YPt2GaGe in P4/nmm, (100) surface, 6.2 Å film | DFT-PBEsol | surface energy per unit area: 1.4 J m⁻²
ordered Hf0.2Ti0.8N in Immm, (010)-oriented surface, 4.3 Å film | PET-OMat-S (machine-learned potential) | surface energy per unit area: 1.2 J m⁻²
LaYCo2 in Amm2, (010) surface, 10.0 Å film | DFT-HSE06 (remark: doubtful: it includes the strain energy of another functional's geometry) | surface energy per unit area: 1.1 J m⁻²
NiSrO3 in P63mc, (10-10)-oriented surface, 9.3 Å film | SOGGA (remark: doubtful: it includes the strain energy of another functional's geometry) | surface energy per unit area: 0.6 J m⁻²
Pd6CuAs in I4/mmm, (100) surface, 4.0 Å film | PET-MAD-S 1.6 (machine-learned potential) | surface energy per unit area: 1.3 J m⁻²
Ga2Al3AsSb4 in Cm, (010) surface, 6.4 Å film | DFT-HSE06 | surface energy per unit area: 0.6 J m⁻²
MnFeSi2 in P21, (100) surface, 13.3 Å film | DFT-HSE06 (remark: doubtful: it includes the strain energy of another functional's geometry) | surface energy per unit area: 1.3 J m⁻²
Na2PtS2 in Immm, (100) surface, 10.6 Å film | DFT-PBEsol | surface energy per unit area: 1.3 J m⁻²
GaAu5Sc6 in Cmmm, (010)-oriented surface, 21.4 Å film | DFT-r2SCAN | surface energy per unit area: 1.2 J m⁻²
Cu3Pt in P63/mmc, (0001)-oriented surface, 6.3 Å film | DFT (LDA) (remark: doubtful: it includes the strain energy of another functional's geometry) | surface energy per unit area: 1.8 J m⁻²
Ni2PdFeMn2 in P4mm, (110)-oriented surface, 3.9 Å film | DFT-PBEsol | surface energy per unit area: 2.1 J m⁻²
PdRb2F6 in Fm-3m, (111)-oriented surface, 9.9 Å film | DFT-r2SCAN | surface energy per unit area: 0.1 J m⁻²
Au4RhSc5 in P4/mmm, (110)-oriented surface, 7.0 Å film | DFT-PBEsol | surface energy per unit area: 1.3 J m⁻²
ZnHgBeS3 in Imm2, (100)-oriented surface, 5.6 Å film | DFT-r2SCAN | surface energy per unit area: 0.5 J m⁻²
Ni5Ti in Cmmm, (010)-oriented surface, 10.5 Å film | EAM (force field) | surface energy per unit area: 1.8 J m⁻²
Ba3NF3 in P21/m, (010) surface, 10.0 Å film | r2SCAN+D3(BJ)-ATM+SOC (remark: doubtful: it includes the strain energy of another functional's geometry) | surface energy per unit area: 0.6 J m⁻²
KLuO2 in P63/mmc, (11-20) surface, 8.4 Å film | DFT-PBEsol | surface energy per unit area: 1.1 J m⁻²
Au8Cr in I4/mmm, (100)-oriented surface, 8.6 Å film | DFT-PBEsol | surface energy per unit area: 1.2 J m⁻²
V2Sc in I4/mmm, (110)-oriented surface, 4.5 Å film | DFT-HSE06 (remark: doubtful: it includes the strain energy of another functional's geometry) | surface energy per unit area: 1.9 J m⁻²
Ag3O4 in P21/c, (010)-oriented surface, 9.2 Å film | DFT-r2SCAN | surface energy per unit area: 1.1 J m⁻²
Sr2AgAl in P21/m, (100) surface, 11.9 Å film | r2SCAN+D3(BJ)-ATM | surface energy per unit area: 0.6 J m⁻²
UAsS in P4/nmm, (100)-oriented surface, 9.5 Å film | SevenNet-l3i5 (machine-learned potential) | surface energy per unit area: 1.1 J m⁻²
CuAgLaGe2 in I-4m2, (100)-oriented surface, 8.5 Å film | SevenNet-0 (machine-learned potential) | surface energy per unit area: 0.9 J m⁻²
VNbO5 in P21/m, (010)-oriented surface, 7.4 Å film | CHGNet 0.3.0 (machine-learned potential) | surface energy per unit area: 0.3 J m⁻²
GaIn2P2As in Cm, (010)-oriented surface, 6.1 Å film | SCAN+rVV10 (remark: doubtful: it includes the strain energy of another functional's geometry) | surface energy per unit area: 0.8 J m⁻²
Al2GaP3 in P31m, (10-10)-oriented surface, 17.3 Å film | SCAN+rVV10 (remark: doubtful: it includes the strain energy of another functional's geometry) | surface energy per unit area: 1.0 J m⁻²
AlGa5Co6 in Cmmm, (010)-oriented surface, 6.0 Å film | DFT-r2SCAN | surface energy per unit area: 1.8 J m⁻²
Zn5AgSc4 in P4/mmm, (110)-oriented surface, 4.6 Å film | DFT-PBEsol | surface energy per unit area: 1.3 J m⁻²
NiSrGeN in P4/nmm, (100)-oriented surface, 5.6 Å film | DFT-HSE06 (remark: doubtful: it includes the strain energy of another functional's geometry) | surface energy per unit area: 1.2 J m⁻²
SrCuGa2Al in I-4m2, (100) surface, 6.3 Å film | DFT-r2SCAN | surface energy per unit area: 1.0 J m⁻²
USiSe in I4/mmm, (100)-oriented surface, 3.9 Å film | PET-OMat-S (machine-learned potential) | surface energy per unit area: 1.0 J m⁻²
Cu2PdSc2 in P4/mbm, (101)-oriented surface, 12.3 Å film | DFT-HSE06 (remark: doubtful: it includes the strain energy of another functional's geometry) | surface energy per unit area: 1.3 J m⁻²